DFT results

In3Ga2Al2P7 (I-4m2) by PET-MAD-S 1.6+D3(BJ) (machine-learned potential) → shear modulus (Hill average) 40.33 GPa, Young's modulus (Hill average) 102.7 GPa, elastic constant C11 137.1 GPa, elastic constant C12 30.31 GPa, elastic constant C13 57.54 GPa, elastic constant C33 112.6 GPa
SrAu₂GeSn (Imm2, orthorhombic) by PET-OMat-S (machine-learned potential) → shear modulus (Hill average) 14.18 GPa, Young's modulus (Hill average) 39.22 GPa, Poisson's ratio (Hill average) 0.383, longitudinal speed of sound in a polycrystal 2.839 km/s, transverse speed of sound in a polycrystal 1.235 km/s, elastic Debye temperature 143.9 K
In2SnTe (I-42d) by SevenNet-0 (machine-learned potential) → shear modulus (Hill average) 9.71 GPa, Young's modulus (Hill average) 26.78 GPa, elastic constant C11 47.21 GPa, elastic constant C12 33.76 GPa, elastic constant C13 30.93 GPa, elastic constant C33 44.44 GPa
Zn₂Ge (Fm-3m, cubic) by PET-MAD-S 1.6 (machine-learned potential) → shear modulus (Hill average) 24.50 GPa, Young's modulus (Hill average) 65.75 GPa, elastic constant C11 91.41 GPa, elastic constant C12 58.00 GPa, elastic constant C44 31.68 GPa, Poisson's ratio (Hill average) 0.342
Bi₂MgSrNa₂ (P-4m2, tetragonal) by MACE-MPA-0 (machine-learned potential) → shear modulus (Hill average) 9.55 GPa, Young's modulus (Hill average) 24.78 GPa, elastic constant C11 34.13 GPa, elastic constant C12 10.58 GPa, elastic constant C13 14.25 GPa, elastic constant C33 38.51 GPa
PbSrBa₂Se₄ (P2/m, monoclinic) by PET-OMat-S (machine-learned potential) → shear modulus (Hill average) 22.47 GPa, Young's modulus (Hill average) 56.45 GPa, Poisson's ratio (Hill average) 0.256, longitudinal speed of sound in a polycrystal 3.557 km/s, transverse speed of sound in a polycrystal 2.038 km/s, elastic Debye temperature 208.1 K
anti-Ruddlesden–Popper Ca₄As₂O (I4/mmm, tetragonal) by PBEsol → shear modulus (Hill average) 43.79 GPa, Young's modulus (Hill average) 106.2 GPa, elastic constant C11 136.4 GPa, elastic constant C12 22.51 GPa, elastic constant C13 30.02 GPa
M'-lutetium tantalate (P2/c, monoclinic) by PET-OMAD-S (machine-learned potential) (remark: doubtful: this method may have relaxed the cell to another structure than the given one) → shear modulus (Hill average) 54.36 GPa, Young's modulus (Hill average) 142.1 GPa